| Crystal | Space group | Functional | Computed Eg (direct) [eV] |
|---|---|---|---|
| NaH2As3O9 | P-1 | HSE06@PBE | 4.983 |